According to HSE06, Ho3 N1 Se3 (space group No. 15) (remark: 4f levels left out) has a calculated VBM–CBM gap of 2.34 eV.